First-principles data

Mg3SSe2 (Immm), (100) surface, 3.8 Å film by HSEsol => VBM depth below vacuum 6.2 eV
ScTaO4 (P2/m), sheet, 3 layers by rVV10 => VBM depth below vacuum 8.1 eV